Calculated properties

tetragonal Ga₃Zn₄La₂Ge (P4̄m2, #115)
functional: DFT-r2SCAN
Fermi-level density of states: 0.31 per eV per atom